{"compound": "4H-SiC", "system": "B–vacancy defect pair (B_Si–V_C), polytype 4H, total charge Q = +1, local symmetry C_3v", "method": "HSE06 at r²SCAN's lattice", "interatomic distance d_B–C from the defect B, averaged over 3 adjacent C atoms [Å]": 1.637}
{"compound": "decomposition of adsorbed Al(CH3CH(CH2)CH3)3F to adsorbed Al(CH3CH(CH2)CH3)2F and adsorbed CH3CH(CH2)CH3 on RhAl(110) terminated by both Al and Rh", "method": "rev-vdW-DF2", "remark": "this method puts whole depositions too far uphill", "reaction energy with each species adsorbed separately [eV]": -0.69}
{"compound": "nickel at the coincidence-lattice interface of copper (111) with the tantalum-terminated (0001) face of WC-type TaN", "system": "on the most loosely packed Cu site, 0.66 nm²/solute, 4:3 matched surface cells, rotated 30°, TaN strained by -0.6%/-0.6%", "method": "r2SCAN", "remark": "not checked against measurements; an idealized interface, with no sites tried inside the TaN", "dopant or impurity segregation energy, bulk Cu substitutional site as zero (negative if trapped) [eV]": -0.30}
{"compound": "CoSi", "space_group": "P213", "system": "free-standing 0.81 nm diameter [110] nanowire, 30 atoms per repeat, as Co15Si15", "method": "RPBE on rescaled r²SCAN geometries", "remark": "this method missed its lab check on elements' work functions", "work function [eV]": 4.46}
{"compound": "the gas-phase reaction V(NHMe)4 → VH(NHMe)3 + HN=CH2", "method": "transition-state theory on ωB97M(2)//PBE0-D3(BJ)", "remark": "not checked against measurements; the saddle lies below the separated products", "log10 k_uni (s⁻¹) in the high-pressure limit at 200 °C": -6.7, "log10 k_uni (s⁻¹) in the high-pressure limit at 300 °C": -3.2, "log10 k_uni (s⁻¹) in the high-pressure limit at 400 °C": -0.7}
{"compound": "decomposition of chemisorbed or physisorbed CH2CHCCH to surface-bound CH2CHCC and H on Al/Ir-terminated IrAl(110)", "method": "RPBE//rev-vdW-DF2", "remark": "not checked against measurements", "reaction energy with each species adsorbed separately [eV]": 0.61}
{"compound": "missing O atom near the interface of amorphous HfO2 with amorphous In3GaZn2O8", "system": "d = 3.4 Å from interface 1 into a-HfO2, local coordination 3 × Hf, E_F = E_V (a-In3GaZn2O8), μ ref. O2 molecule", "method": "HSE06", "remark": "one site in one model; the defect moves or rebonds away from this site; not converged with the cell's size; a lower structure may be missing; not checked against measurements", "defect formation energy in charge state +2 [eV]": -0.99}
{"compound": "amorphous In-Zn oxide (In:Zn = 2:1)", "system": "Zn atom (bonded to 4 O at 1.91 to 2.13 Å), defect-free, quenched sample 2", "method": "HSE06 on r²SCAN geometries", "remark": "such values missed their lab check; a learned potential made the glass", "zinc-67 quadrupolar coupling C_Q [MHz]": 25.4}
{"compound": "GaN", "system": "O in an interstitial position (O_i), net spin moment: 1 μB for charge +1, 0 μB for charge 0", "method": "DD-r²SCAN", "remark": "the same atoms are lower as another defect; from an extrapolated curve; such barriers missed their lab check, and real ones can be far lower", "ΔE_b for hole capture, q = 0 (classical, from potential energy curves along the configuration coordinate) [eV]": 0.00}
{"compound": "gas-phase dissociative electron attachment e⁻ + SiMe3(Me-amd) → SiMe2(Me-amd) + CH3⁻", "system": "Me-amd: N,N'-dimethylacetamidinato", "method": "r²SCAN-D4//ωB97X-D3(BJ)", "remark": "not checked against measurements", "thermochemical onset at 0 K [eV]": 3.41}
{"compound": "clean W(110)", "system": "one impact of a neutral 15 eV Ar atom, incident along the normal, aimed at a point 0.1 Å from the middle of the widest gap between the top atoms, on a line that passes 1.57 Å from W at the top and 1.73 Å from W at the top, slab at 0 K, at the moment of the greatest force on the projectile", "method": "r²SCAN molecular dynamics", "remark": "one trajectory, not a mean", "force on the bombarding species [eV/Å]": 19.8, "projectile distance to the closest tungsten atom [Å]": 1.91, "depth of the impinging particle referenced to the topmost atom of the host (positive downwards) [Å]": -0.85, "E_kin of the projectile [eV]": 1.40}
{"compound": "Pca2₁ ZrO2 with 3.12% Mg on cation sites, compensated by vacancies on 1.56% of O sites", "system": "(001) film, -1% biaxial strain, Zr31MgO63 SQS cell, homogeneous polarization switching via Pbcm with O crossing the cation planes", "method": "HSE06 on r²SCAN+rVV10 geometries", "theoretical band gap (at the transition state) [eV]": 4.94}
{"compound": "neon–scandium neutral-atom pair in isolation", "system": "lowest-energy state found, zero impact parameter, as a function of c.m. collision energy", "method": "scalar-relativistic ωB97M-V", "remark": "not checked against measurements", "minimum internuclear distance at a collision energy of 1000 eV [Å]": 0.3945, "minimum internuclear distance at a collision energy of 3000 eV [Å]": 0.241}
{"compound": "initially bare Al(111), after adsorbing 7.3 H per nm²", "system": "0.83 nm² cell", "method": "r²SCAN+rVV10", "remark": "a rebuilt layer, which a real surface needn't reach; this method missed its lab check on level shifts", "work function [eV]": 4.27, "shift in work function (ΔΦ) caused by the surface modification [eV]": 0.08}
{"compound": "a-In–Ga–Zn–O with cation ratio In:Ga:Zn = 1:3:6", "system": "Zn atom (bonded to 3 O; to 4 O without the defect; 1.43 Å from the defect) at an O vacancy (charge 0; the missing O was bonded to 1 Ga and 3 Zn; nearest metals Zn at 1.4 Å, Zn at 1.6 Å, Zn at 2.0 Å, Ga at 2.5 Å and Zn at 2.9 Å)", "method": "r2SCAN", "remark": "such values missed their lab check; a learned potential made the glass", "zinc-67 quadrupolar coupling C_Q [MHz]": 16.6, "η_Q": 0.83}
{"compound": "low-density a-InGaZnO4 model with ρ = 5.53 g·cm⁻³", "system": "O atom (bonded to 1 Ga and 3 Zn; 3.49 Å from the defect) at an O vacancy holding one H (charge -1; as H on metal; the missing O was bonded to 1 In, 1 Ga and 1 Zn; nearest metals Zn at 1.8 Å, In at 2.4 Å, Ga at 2.8 Å, In at 2.9 Å and Zn at 3.0 Å)", "method": "r2SCAN", "remark": "not checked against measurements; a learned potential made the glass; metals trap two of the electrons, and in HSE06 such forms are almost never as stable as charge +1; includes a lasting rearrangement of the glass; without the cell's charged background, about 0.2 eV higher per unit of positive charge; with the core hole its sign may differ", "ΔE_B(O 1s, initial state) with respect to the pristine-film O average [eV]": 0.39, "O 1s BE shift (initial state only, same atom, defective minus pristine) [eV]": -0.13}